First-principles data

HSE06 ΔSCF on r2SCAN+rVV10 geometries gives a Co atom (bonded to 7 C, and to Ga of the surface) of intact adsorbed CoCp(CO)2 on bare amorphous InGaZnO4 (coverage 0.86 per nm²) (remark: its lab check passed, but had no case like this; one small patch, and a learned potential made the glass; its calibration, in a metal, may not carry over; a bond of the surface opens; less sure for a transition metal in a compound) a Co 2p3/2 core-electron binding energy (CEBE) from the adsorbate-free substrate's vacuum level on a scale anchored to one measured line of 786.68 eV.
rev-vdW-DF2 on r2SCAN+rVV10 geometries gives one H2O molecule in low-density amorphous form of SiO2 (single-cell bottleneck in a ring containing 9 silicon and 9 oxygen atoms, center-to-nearest-atom distance 2.33 Å in the pristine glass, closest approach 1.86 Å between H and O) (remark: not checked against measurements; the glass is a bond-switching model) a permeation barrier (highest point on the lowest-barrier path through the glass, relative to the free gas) of 0.09 eV and a diffusion activation energy ED (maximum along the most favourable pathway through the glass, measured from the most stable site) of 0.44 eV.